First-principles data

Within r2SCAN+DMFT at 600 K with a fixed double counting, HoCo4Ni [P-6m2] (remark: 4f levels left out) is found to have a DMFT luminous transmittance of a 10 nm thick metallic film of 24 %, a paramagnetic gap from the DMFT optics calculation of 0.0 eV, a DMFT optical spectral weight below 0.5 eV relative to band theory of 85 %, an α_DMFT(λ = 5000 nm) of 38.6 per μm, a DMFT-calculated reflectivity R at λ = 5000 nm of 89 % and a solar absorptance α_s of a planar surface (DMFT) of 34.1 %. chalcopyrite lithium aluminum telluride was studied in B3LYP, of the electrons alone, at long wavelengths, where its birefringence equals 0.065 and its real part of the refractive index equals 2.320. Within phonons alone in r2SCAN, at 300 K, Sm2Pd4Ga3 [Cmce] is found to have an electron mean free path λ (300 K) of 2.46 nm. Within GGA-PBEsol, Ag2BiCuSe4 [I-4] is found to have a B_0 of 59 GPa. Within Boltzmann equation in the hybrid HSE06, with Pb's mass set to 118.7, Zn2PbSiP4 [I-4] (temperature: 300, mass of: Pb, mass: 118.7) is found to have a relative coherence contribution to the lattice thermal conductivity at 300 K (BTE, HSE06, mass of one element modified) of 0.35 %, a Γ_4ph/Γ_total of heat-carrying modes (300 K, BTE, HSE06, modified mass for one element) of 8.3 %, a 50% heat accumulation mean free path Λ_50 at 300 K from the Boltzmann transport equation (HSE06, mass substitution on one element) of 423.6 nm, a HSE06 phonon BTE thermal conductivity in the a direction at 300 K with a modified mass for one atomic species of 23.08 W m⁻¹ K⁻¹, a κ_L along b at 300 K (BTE, HSE06, one element's mass modified) of 23.08 W m⁻¹ K⁻¹ and a c-axis lattice thermal conductivity κ_l at T = 300 K from Boltzmann transport with the HSE06 hybrid functional and a modified mass for one element of 20.74 W m⁻¹ K⁻¹. perovskite strontium cerate was studied in r2SCAN+rVV10, where its net magnetization equals 0.0 Bohr magnetons per atom. ZrCuGe [Pnma] was studied in phonons alone in r2SCAN, at 300 K, where its electron mean free path λ at 300 K (r2SCAN, with any SOC correction) equals 6.0 nm and its intrinsic (phonon-limited) resistivity ρ_e-ph at T = 300 K (r²SCAN plus SOC correction, if any) equals 34.34 μΩ·cm. Tl2BaTe2 [P-3m1] was studied in r2SCAN+rVV10, where its cell volume per atom equals 40 Å³/atom. Within r2SCAN+rVV10, CaLa2In3 [P-3m1] is found to have a shear elastic modulus of 24 GPa and a modulus of elasticity in tension of 62 GPa. A (131)-oriented surface of Fe2CoB2 [Cmmm] was studied in r²SCAN, where its γ_surf equals 2.6 J/m^2. ordered YSe0.8S0.2 [I4/mmm] was studied in r2SCAN+rVV10, where its ΔE_f equals -2.1 eV atom⁻¹. MnBO3 [C2/c] was studied in r2SCAN+U with the gap of HSE06, with independent particles, where its extinction coefficient κ of the film at a wavelength of 365 nm equals 0.75 and its real part of the film's complex refractive index at 365 nm equals 2.44. CsFeF3 [C2/c] was studied in r2SCAN+U, where its ΔE_f equals -2.8 eV atom⁻¹. Ca3AlAs3 [Pnma] was studied in r²SCAN, where its cell volume per atom equals 25 Å³/atom. Ti2Si2O7 [C2/m] was studied in r²SCAN, where its calculated density equals 3.61 g/cm³, its energy above the convex hull of competing phases equals 39 meV atom⁻¹ and its cohesive energy equals 6.56 eV atom⁻¹. A (20-1)-oriented surface of Pd3AgBi [P21/m] was studied in GGA-PBEsol, where its work function Φ equals 4.7 eV.